DFT results

When BaYAgSe3 (Cmcm, #63) (+1% biaxial strain in the (001) plane) is calculated with DFT (PBEsol), the ΔE vs. the undeformed cell is 1.467 meV per atom and the average in-plane stress (tensile positive) is 1.020 GPa. We ran SOGGA on Co2WSi3 (P-4m2, #115) (+0.8% biaxial strain in the (001) plane) and found that its ΔE vs. the undeformed cell is 2.005 meV per atom and its average in-plane stress (tensile positive) is 3.086 GPa. We ran DFT (PBEsol) on CoIn8 (P-62m, #189) (-0.75% biaxial strain in the (0001) plane) (remark: doubtful) and found that its ΔE vs. the undeformed cell is 0.556 meV per atom. We ran r2SCAN meta-GGA on Mg6CuGa (Amm2, #38) (+1.5% shear strain between [100] and [010]) and found that its ΔE vs. the undeformed cell is 0.321 meV per atom and its shear stress is 0.406 GPa. We ran SevenNet-l3i5 (machine-learned potential) on Co2C (Pnnm, #58) (-0.8% uniaxial strain along [001]) and found that its ΔE vs. the undeformed cell is 0.328 meV per atom and its axial stress under uniaxial loading (tensile positive) is -1.434 GPa. When orthorhombic FeSi2 (+1.5% biaxial strain in the (100) plane) is calculated with PET-MAD-S 1.6 (machine-learned potential), the ΔE vs. the undeformed cell is 6.376 meV per atom and the average in-plane stress (tensile positive) is 5.453 GPa. We ran DFT (PBEsol) on HgTa2O6 (P42/mnm, #136) (+3% biaxial strain in the (001) plane, other dimensions held) and found that its ΔE vs. the undeformed cell is 24.42 meV per atom and its average in-plane stress (tensile positive) is 10.17 GPa. We ran DFT-LDA on Zr4N3 (R3m, #160) (+1.6% biaxial strain in the (0001) plane) and found that its ΔE vs. the undeformed cell is 9.169 meV per atom and its average in-plane stress (tensile positive) is 6.486 GPa. When Zr5Si4 (R-3m, #166) (+1.5% biaxial strain in the (0001) plane) is calculated with r2SCAN meta-GGA (remark: doubtful), the ΔE vs. the undeformed cell is 2.899 meV per atom. When alpha′-Ag3In (Pm-3m) (+3.6% uniaxial strain along [111]) is calculated with PET-OMat-S (machine-learned potential), the ΔE vs. the undeformed cell is 5.486 meV per atom and the axial stress under uniaxial loading (tensile positive) is 2.407 GPa. When CoNi7 (Fm-3m) (-1% biaxial strain in the (001) plane) is calculated with MEAM (force field), the ΔE vs. the undeformed cell is 1.772 meV per atom and the average in-plane stress (tensile positive) is -2.640 GPa. When C14H14N4O4 (P-1) (+3% biaxial strain in the (001) plane, other dimensions held) is calculated with rVV10, the ΔE vs. the undeformed cell is 2.831 meV per atom and the average in-plane stress (tensile positive) is 1.481 GPa. We ran SevenNet-l3i5 (machine-learned potential) on BaGa4O7 (Pmn21, #31) (+1% biaxial strain in the (001) plane, other dimensions held) and found that its ΔE vs. the undeformed cell is 0.879 meV per atom and its average in-plane stress (tensile positive) is 0.922 GPa. We ran rigid-ion Morse (force field) on Ba3Sn2O7 (Cmmm, #65) (-0.8% biaxial strain in the (100) plane) and found that its ΔE vs. the undeformed cell is 1.082 meV per atom and its average in-plane stress (tensile positive) is -1.482 GPa. We ran PET-OMat-S (machine-learned potential) on zinc-blende MgSe (F-43m, #216) (+3% biaxial strain in the (001) plane) and found that its ΔE vs. the undeformed cell is 6.189 meV per atom and its average in-plane stress (tensile positive) is 1.243 GPa. When MnFe6 (C2/m, #12) (+1% uniaxial strain along [010]) is calculated with MACE-MPA-0 (machine-learned potential) (remark: not the ground state), the ΔE vs. the undeformed cell is 0.470 meV per atom and the axial stress under uniaxial loading (tensile positive) is 1.190 GPa. We ran r2SCAN meta-GGA on Hg3Zn2S5 (R3m) (+1% biaxial strain in the (11-20) plane) and found that its ΔE vs. the undeformed cell is 1.476 meV per atom and its average in-plane stress (tensile positive) is 1.059 GPa. We ran PET-OMat-S (machine-learned potential) on Ru2CoNi2Al3 (R3m, #160) (+1% uniaxial strain along [1-100]) and found that its ΔE vs. the undeformed cell is 0.726 meV per atom and its axial stress under uniaxial loading (tensile positive) is 1.821 GPa. When Mo3Ru3AgAl (Pmm2, #25) (+3% shear strain between [010] and [001]) is calculated with MACE-MPA-0 (machine-learned potential), the ΔE vs. the undeformed cell is 1.646 meV per atom and the shear stress is 1.188 GPa. When TiTe3 (P4/mmm, #123) (-1% biaxial strain in the (110) plane) is calculated with SevenNet-l3i5 (machine-learned potential), the ΔE vs. the undeformed cell is 2.160 meV per atom and the average in-plane stress (tensile positive) is -1.302 GPa. When Sc2InGaO6 (R3, #146) (-0.75% uniaxial strain along [11-20]) is calculated with MACE-MPA-0 (machine-learned potential), the ΔE vs. the undeformed cell is 0.402 meV per atom and the axial stress under uniaxial loading (tensile positive) is -1.452 GPa. When YScSe (P4/nmm, #129) (+0.8% biaxial strain in the (001) plane) is calculated with MACE-MPA-0 (machine-learned potential), the ΔE vs. the undeformed cell is 1.359 meV per atom and the average in-plane stress (tensile positive) is 1.224 GPa. We ran DFT-LDA on hexagonal diamond Si (+1.5% shear strain between [11-20] and [0001]) and found that its ΔE vs. the undeformed cell is 0.673 meV per atom and its shear stress is 0.734 GPa. We ran CHGNet 0.3.0 (machine-learned potential) on UOsGa5 (P4/mmm, #123) (+3% biaxial strain in the (100) plane) and found that its ΔE vs. the undeformed cell is 7.675 meV per atom and its average in-plane stress (tensile positive) is 2.614 GPa.